Simulation summary

We ran r2SCAN on LiScS2 (Cmmm) and found that its mean atomic volume is 17.7 Å³ per atom.

When LuTiNbO6 (P3) is calculated with DD-r2SCANH with spin-orbit coupling, the computed electronic band gap is 5.75 eV.

We ran rev-vdW-DF2 on IBr2Cl (Pmma) and found that its computed electronic band gap is 1.03 eV.

When Hf2Ir2GeTe (P-4m2) is calculated with PBE, the mean atomic volume is 20.4 Å³ per atom.